one Co atom on free-standing monolayer h-BN with a 21.8° tilt boundary of pentagons and heptagons, with N-N bonds, where it lands from above
functional: r2SCAN+rVV10
Bader charge on the Co atom: 0.12 e
site-projected moment of Co (Hirshfeld scheme): 2.77 Bohr magnetons
total spin moment of the cell: 3 Bohr magnetons
nearest-neighbor Co–B distance: 2.27 Å
nearest-neighbor Co–N distance: 2.28 Å

Ti3SiC2 (titanium silicon carbide) (space group P63/mmc, hexagonal), interstitial Co diffusion
functional: r²SCAN
QTAIM (Bader) net atomic charge of Co at the saddle point: -1.04 e
local magnetic moment on Co in the transition state: 0.0 Bohr magnetons
transition-state relaxation volume: 8.7 Å3
shortest Co-Si interatomic distance at the saddle point: 2.15 Å
shortest Co-Ti interatomic distance at the saddle point: 2.35 Å

Mo2N (dimolybdenum nitride) (space group I41/amd, tetragonal), vacancy-mediated migration of Co, substitutional on the Mo site, paired with V_Mo
functional: r²SCAN
Bader charge on Co in the most stable configuration: 0.41 e
magnetic moment of Co in the lowest-energy state: 1.61 Bohr magnetons
defect relaxation volume in the ground state: -5.0 Å3
closest Co-N contact in the lowest-energy structure: 2.04 Å
closest Co-Mo contact in the lowest-energy structure: 2.61 Å

one Co atom on free-standing monolayer 1H-MoTe2 with one Te vacancy in the upper face, where it lands from below
functional: r2SCAN+rVV10
Bader charge on the Co atom: 0.39 e
site-projected moment of Co (Hirshfeld scheme): 1.89 Bohr magnetons
total spin moment of the cell: 3 Bohr magnetons
nearest-neighbor Co–Te distance: 2.56 Å

bare Co(0001), surface Co atom (bonded to 9 Co, and to Cl and Mo of the adsorbate; 0.1 Å above the adsorbate-free surface's top heavy atom) beside the adsorbed product of the step MoCl4* → MoCl3* + Cl* (earlier: MoCl5 dissociates at its bond to Cl), coverage 1.19 per nm²
functional: r2SCAN on r2SCAN+rVV10 geometries
remark: the product may have lower forms
ground-state partial charge on Co from Bader analysis: 0.14 e
Bader charge on Co in the core-hole state, including the charge of the hole: 0.01 e
ground-state μ_spin(Co): 1.87 Bohr magnetons
m_spin at the Co site (core hole present): 0.51 Bohr magnetons

WSi2 (space group I4/mmm), Co migration by the vacancy mechanism, on W's site, paired with a vacancy of W
functional: r²SCAN
Bader charge on Co in the most stable configuration: 0.01 e
magnetic moment of Co in the lowest-energy state: 1.40 Bohr magnetons
defect relaxation volume in the ground state: -5.6 Å3
closest Co-Si contact in the lowest-energy structure: 2.54 Å
closest Co-W contact in the lowest-energy structure: 3.16 Å

adsorbate-free Ir (111) facet, Co atom (in C6H5CoO; bonded to 6 C, and to 3 Ir of the surface) of the adsorbed product of the step CoCp(CO)2 → Co(C5H5)(CO)* + CO*, adsorbate coverage of 0.98 per nm²
functional: r2SCAN on r2SCAN+rVV10 geometries
remark: the product may have lower forms
ground-state partial charge on Co from Bader analysis: 0.56 e
Bader charge on Co in the core-hole state, including the charge of the hole: 0.41 e
change in adsorbate Bader electron population from the ground state to the core-hole state (overestimates electron transfer): 1.09

Co atom dissolved interstitially in amorphous Si3N4, defect charge +1, ensemble average over cells
functional: r²SCAN
remark: a learned potential made the glass; the guest binds to a flaw of the glass in some cells
Bader net charge q_B of Co at the initial site of the migration path: 0.73 e
total spin moment at the initial state (IS) of the hop: 2 Bohr magnetons
nearest-neighbour distance of Co in the initial state of migration: 1.96 Å
strain energy of the glass in the initial state of migration: 0.91 eV

WN (space group Pm-3m), Co migration by the interstitial mechanism
functional: r²SCAN
Bader charge on Co in the most stable configuration: 1.13 e
magnetic moment of Co in the lowest-energy state: 0.0 Bohr magnetons
defect relaxation volume in the ground state: 6.8 Å3
closest Co-N contact in the lowest-energy structure: 1.97 Å

Ti2AlC (space group P63/mmc, hexagonal), Co_Ti defect
functional: r²SCAN
Bader charge on Co: 0.15 e
atomic magnetic moment of cobalt: 1.39 Bohr magnetons
defect relaxation volume: -6.7 Å3
shortest Co-C interatomic distance: 2.06 Å

NiAl (nickel monoaluminide) (space group Pm-3m, cubic), vacancy-mediated migration of Co, substitutional on the Ni site, paired with V_Ni
functional: r²SCAN
QTAIM (Bader) net atomic charge of Co at the saddle point: -0.79 e
local magnetic moment on Co in the transition state: 1.59 Bohr magnetons
transition-state relaxation volume: 2.1 Å3
shortest Co-Al interatomic distance at the saddle point: 2.38 Å
shortest Co-Ni interatomic distance at the saddle point: 2.43 Å

W (tungsten) (space group Im-3m, cubic), Co substituting for W at the unstable stacking fault for 1/2[1-11] slip on (110)
functional: r²SCAN
Bader charge on Co at the site closest to the fault plane: -0.20 e
d_NN(Co), site closest to fault plane: 2.638 Å
Bader charge on Co in the bulk-like region far from the fault: -0.10 e
Co nearest-neighbour distance far from the fault plane: 2.734 Å
relaxation volume at a bulk-like site far from the fault plane: -3.4 Å3

Ta2C (tantalum hemicarbide) (space group P-3m1, trigonal), interstitial Co diffusion
functional: r²SCAN
QTAIM (Bader) net atomic charge of Co at the saddle point: -0.72 e
local magnetic moment on Co in the transition state: 0.0 Bohr magnetons
transition-state relaxation volume: 15.8 Å3
shortest Co-C interatomic distance at the saddle point: 1.85 Å
shortest Co-Ta interatomic distance at the saddle point: 2.08 Å

single Co atom on suspended single-layer 1H-WSe2 with one V_Se in the top face, in its adsorbed configuration, reached from the upper face
functional: r2SCAN+rVV10
Bader charge on the Co atom: 0.07 e
site-projected moment of Co (Hirshfeld scheme): 1.60 Bohr magnetons
total spin moment of the cell: 1 Bohr magnetons
nearest-neighbor Co–W distance: 2.48 Å

Cu (copper) (space group Fm-3m, cubic), Co_Cu at the ISF on the (111) plane
functional: r²SCAN
Bader charge on Co at the site closest to the fault plane: 0.19 e
d_NN(Co), site closest to fault plane: 2.518 Å
Bader charge on Co in the bulk-like region far from the fault: 0.19 e
Co nearest-neighbour distance far from the fault plane: 2.53 Å
relaxation volume at a bulk-like site far from the fault plane: 0.5 Å3

TiSi2 (titanium disilicide) (space group Fddd, orthorhombic), Co_i defect
functional: r²SCAN
Bader charge on Co: -2.12 e
atomic magnetic moment of cobalt: 0.0 Bohr magnetons
defect relaxation volume: 15.9 Å3
shortest Co-Si interatomic distance: 2.05 Å
shortest Co-Ti interatomic distance: 2.52 Å

Co atom dissolved interstitially in amorphous Al2O3, defect charge +2, ensemble average over cells
functional: r²SCAN
remark: a learned potential made the glass
Bader charge on the cobalt (Co) atom at the migration transition state: 1.24 e
net spin moment at the migration saddle point: 3 Bohr magnetons
Co nearest-neighbor distance at the top of the migration barrier: 1.84 Å
E_strain of the glass (transition state of migration): 4.05 eV

TaSi2 (tantalum disilicide) (space group P6222, hexagonal), Co_i defect
functional: r²SCAN
Bader charge on Co: -1.99 e
atomic magnetic moment of cobalt: 0.0 Bohr magnetons
defect relaxation volume: 12.7 Å3
shortest Co-Si interatomic distance: 2.09 Å
shortest Co-Ta interatomic distance: 2.67 Å

bare CoSi2(111), ending in a Si-Co-Si trilayer, surface Co atom (bonded to 7 Si, and to Si of the adsorbate; 0.4 Å below the adsorbate-free surface's top heavy atom) beside reacted SiH3(NiPr2) (split into C6H16NSi (on Co and Si) and H (on Co and Si)), coverage 0.91 per nm²
functional: r2SCAN on r2SCAN+rVV10 geometries
remark: other products may be lower
ground-state partial charge on Co from Bader analysis: -1.08 e
Bader charge on Co in the core-hole state, including the charge of the hole: -0.79 e

MoN (molybdenum mononitride) (space group Pnma, orthorhombic), interstitial Co diffusion, a > c > b
functional: r²SCAN
Bader charge on Co in the most stable configuration: 0.28 e
magnetic moment of Co in the lowest-energy state: 0.0 Bohr magnetons
defect relaxation volume in the ground state: 11.5 Å3
closest Co-N contact in the lowest-energy structure: 1.80 Å

clean amorphous InGaZnO4, Co atom (bonded to 7 C, and to Ga of the surface) of intact adsorbed CoCp(CO)2, adsorbate coverage of 0.86 per nm²
functional: r2SCAN on r2SCAN+rVV10 geometries
remark: one small patch, and a learned potential made the glass; a bond of the surface opens
ground-state partial charge on Co from Bader analysis: 0.47 e
Bader charge on Co in the core-hole state, including the charge of the hole: 0.35 e
change in adsorbate Bader electron population from the ground state to the core-hole state (overestimates electron transfer): 0.37

Al3Sc (scandium trialuminide) (space group Pm-3m, cubic), substitutional Co on the Sc sublattice at an anti-phase boundary on (111), 1/2[1-10] translation across the fault plane
functional: r²SCAN
Bader charge on Co at the site closest to the fault plane: -1.31 e
d_NN(Co), site closest to fault plane: 2.527 Å
Bader charge on Co in the bulk-like region far from the fault: -2.21 e
Co nearest-neighbour distance far from the fault plane: 2.404 Å
relaxation volume at a bulk-like site far from the fault plane: -7.6 Å3

Ag (silver) (space group Fm-3m, cubic), Co substituting for Ag at the (111) coherent twin boundary
functional: r²SCAN
remark: an electronic state is unsure
Bader charge on Co at the site closest to the fault plane: 0.31 e
d_NN(Co), site closest to fault plane: 2.854 Å
Bader charge on Co in the bulk-like region far from the fault: 0.32 e
Co nearest-neighbour distance far from the fault plane: 2.859 Å
relaxation volume at a bulk-like site far from the fault plane: -4.4 Å3

RuAl (ruthenium aluminide) (space group Pm-3m, cubic), Co_Ru defect
functional: r²SCAN
Bader charge on Co: -1.24 e
atomic magnetic moment of cobalt: 0.25 Bohr magnetons
defect relaxation volume: -3.3 Å3
shortest Co-Al interatomic distance: 2.56 Å
shortest Co-Ru interatomic distance: 2.96 Å

Nb (niobium) (space group Im-3m, cubic), interstitial Co diffusion
functional: r²SCAN
Bader charge on Co in the most stable configuration: -1.23 e
magnetic moment of Co in the lowest-energy state: 0.0 Bohr magnetons
defect relaxation volume in the ground state: 16.7 Å3
closest Co-Nb contact in the lowest-energy structure: 2.19 Å

MoC (molybdenum monocarbide) (space group P-6m2, hexagonal), vacancy-mediated migration of Co, substitutional on the Mo site, paired with V_Mo
functional: r²SCAN
QTAIM (Bader) net atomic charge of Co at the saddle point: 0.61 e
local magnetic moment on Co in the transition state: 0.71 Bohr magnetons
transition-state relaxation volume: -3.1 Å3
shortest Co-C interatomic distance at the saddle point: 2.13 Å
shortest Co-Mo interatomic distance at the saddle point: 2.77 Å

an extra Co atom in amorphous Si2N2O, charge +1, mean over cells
functional: r²SCAN
remark: a learned potential made the glass
Bader charge on the cobalt (Co) atom at the migration transition state: 0.75 e
net spin moment at the migration saddle point: 2 Bohr magnetons
Co nearest-neighbor distance at the top of the migration barrier: 2.04 Å
E_strain of the glass (transition state of migration): 0.75 eV

RuTi (space group Pm-3m), Co migration by the vacancy mechanism, on Ti's site, paired with a vacancy of Ti
functional: r²SCAN
QTAIM (Bader) net atomic charge of Co at the saddle point: 0.16 e
local magnetic moment on Co in the transition state: 2.18 Bohr magnetons
transition-state relaxation volume: -3.9 Å3
shortest Co-Ru interatomic distance at the saddle point: 2.67 Å
shortest Co-Ti interatomic distance at the saddle point: 2.94 Å

single Co atom on suspended single-layer 1H-NbS2 with one V_S in the top face, adsorbed state for incidence from below
functional: rev-vdW-DF2
Bader charge on the Co atom: 0.23 e
site-projected moment of Co (Hirshfeld scheme): 0.00 Bohr magnetons
total spin moment of the cell: 0 Bohr magnetons
nearest-neighbor Co–S distance: 2.06 Å
nearest-neighbor Co–Nb distance: 2.62 Å

Nb2N (diniobium nitride) (space group P-31m, trigonal), vacancy-mediated migration of Co, substitutional on the Nb site, paired with V_Nb
functional: r²SCAN
Bader charge on Co in the most stable configuration: 0.20 e
magnetic moment of Co in the lowest-energy state: 1.62 Bohr magnetons
defect relaxation volume in the ground state: -8.5 Å3
closest Co-N contact in the lowest-energy structure: 2.03 Å

V2N (divanadium nitride) (space group P-31m, trigonal), interstitial Co diffusion
functional: r²SCAN
Bader charge on Co in the most stable configuration: -1.29 e
magnetic moment of Co in the lowest-energy state: 0.0 Bohr magnetons
defect relaxation volume in the ground state: 13.0 Å3
closest Co-V contact in the lowest-energy structure: 2.04 Å

MoP (space group P-6m2), Co migration by the vacancy mechanism, on Mo's site, paired with a vacancy of Mo
functional: r²SCAN
QTAIM (Bader) net atomic charge of Co at the saddle point: 0.43 e
local magnetic moment on Co in the transition state: 1.43 Bohr magnetons
transition-state relaxation volume: 1.4 Å3
shortest Co-P interatomic distance at the saddle point: 2.40 Å